Simulation summary

hybrid DFT (HSE06) gives Ir_Ga in wurtzite GaN (space group P6₃mc) (charge 0, spin 1, about Cs symmetry, nucleus: N with 3 Ga at 1.92 to 1.93 Å and 1 Ir at 2.13 Å, 2.13 Å from the atom with the most spin) a net p spin on the atom (in its PAW sphere) of 0.116 electrons.